[DFT (PBE)] Mn2AlB2 MAB phase, [100] axis strained uniaxially by -0.5%: net magnetization = 0.15 μB per atom
[DFT (PBE)] LuYNi8B8 (P-4m2): net magnetization = 0.00 μB per atom